First-principles data

Within HSE06-D3(BJ)//r2SCAN+rVV10, the reaction Zn* + 2 Cl* + 2 CH3OH(g) → Zn vacancy + Zn(OCH3)2(g) + 2 HCl(g) at a top Zn atom (originally bonded to 4 Cl) on δ-ZnCl₂(100) surface (1.82 nm² surface cell) (remark: r2SCAN+rVV10 missed its lab check on which materials etch) is found to have an overall energy of reaction per atom etched of 4.84 eV. The band of the Si-H stretch of SiH bonded to three Si (3 modes per cell) at the reacting site before the step N-H* + HfCl4 → N-HfCl3* + HCl on dimerized Si(100)-(2×1) slab with one Si–NH₂ and one Si–H bond per dimer (all Si–NH₂ on the same side of the row) (cell area 1.2 nm²) was studied in PBEsol, where its intensity-weighted harmonic frequency ΣI_iω_i/ΣI_i equals 2065 1/cm.